At the DFT-HSE06 level, Al on Hf's site next to S on O's site in monoclinic HfO2 in P21/c (charge 0, spin 1/2, on the O site with 3 Hf at a mean 2.08 Å, about C1 symmetry, nucleus: Hf with 7 O at 2.08 to 2.24 Å and 1 S at 3.02 Å, 3.02 Å from the atom with the most spin) (remark: this charge is never the stable one; the isotropic part lacks core polarization) shows a smallest-magnitude principal value of the ¹⁷⁷Hf hyperfine tensor of -11.2 MHz, a ¹⁷⁷Hf A-tensor eigenvalue of intermediate magnitude of -12.2 MHz and a principal component of A(¹⁷⁷Hf) with the largest absolute value of -12.5 MHz.
At the G0W0@ωB97X-D3(BJ)//ωB97X-D3(BJ) level, gaseous SiF3(hmds) (name: (bis(trimethylsilyl)amino)trifluorosilane) shows an electron binding energy of occupied level 1, numbered downward from the highest with degenerate levels taken together of 10.0 eV, an electron binding energy of occupied level 2, numbered downward from the highest with degenerate levels taken together of 11.1 eV, an electron binding energy of occupied level 3, numbered downward from the highest with degenerate levels taken together of 12.1 eV, an electron binding energy of occupied level 4, numbered downward from the highest with degenerate levels taken together of 12.4 eV, an electron binding energy of occupied level 5, numbered downward from the highest with degenerate levels taken together of 13.3 eV and an electron binding energy of occupied level 6, numbered downward from the highest with degenerate levels taken together of 13.7 eV.
At the optB88-vdW on rev-vdW-DF2 geometries level, an ordered monolayer of the aminosilane C10H17NSi (O-H* + R-SiMe2(NMe2) → O-SiMe2R* + HNMe2, R = phenyl) on Si(111), with one OH on each top Si atom (remark: not checked against measurements; a small difference, which magnifies errors) shows a ΔE$_{rxn}$ per additional molecule for a coverage change from 2.23 to 2.61 nm⁻² (exothermic if negative) of -0.8 eV.
At the r2SCAN on r2SCAN+rVV10 geometries level, the reaction Si-N + CH3OH → Si-OCH3 + H-N of one molecule with one Si-N bond in amorphous-phase Si$_{2}$N$_{2}$O (for a single 1.72 Å bond selected for its low transition-state energy, attacked Si coordinated by 1 O and 3 N, leaving N by 3 Si at 87° and 122° to that bond) (remark: the same calculation in r2SCAN+rVV10 missed its lab check on reaction energies; a learned potential made the glass; the attacked bond doesn't fully break) shows an energy of the product minus that of the free molecule plus the empty glass of 0.71 eV.
At the DFT-r2SCAN level, substitutional F on the O site in amorphous In-Zn-O (In:Zn = 1:1) (on O site, pre-defect bond distances to Zn/In/In = 1.96/2.02/2.14 Å) (remark: a learned potential made the glass; not checked against measurements; one site in one model) shows a Fermi level, counted upwards from the conduction band minimum, at which the ion takes two electrons and parts into a neutral O vacancy and a distant ion (charge +1) of 0.85 eV.
According to DFT-HSE06, a H interstitial defect adjacent to a substitutional Sr impurity at the Zr site ($\mathrm{H_{i}}$–$\mathrm{Sr_{Zr}}$) in monoclinic zirconium oxide (lowest-energy structure taken separately for each charge) (remark: the pair may not be bound; it may have changed its form; not checked against measurements) has an ε(-1/-3) − E$_{VBM}$ at -2% biaxial (001) strain of 4.361 eV.
At the r2SCAN molecular dynamics level, the recoil ejection of Al from the surface of pristine aluminum (100) surface (out-of-plane outward kick to Al, recoil energy 12.36 eV, surface bonds 12 Al-Al, 2.03 Å below the highest atom, 1.27 nm² cell, T 0 K, one MD run) shows a force on aluminum directed back towards the surface at 5.79 fs of 2.94 eV/Å, a force on aluminum directed back towards the surface at 11.97 fs of 5.87 eV/Å, a force on aluminum directed back towards the surface at 17.89 fs of 5.11 eV/Å, a force on aluminum directed back towards the surface at 26.33 fs of 0.65 eV/Å, a force on aluminum directed back towards the surface at 35.3 fs of -0.16 eV/Å and a force on aluminum directed back towards the surface at 42.75 fs of 0.70 eV/Å.
At the RPBE level, cubic CuBe in #221 (under [111] uniaxial tensile stress) (remark: not checked against measurements; in r2SCAN an instability sets in before the peak) shows a nominal tensile strain at the stress maximum of 25 %.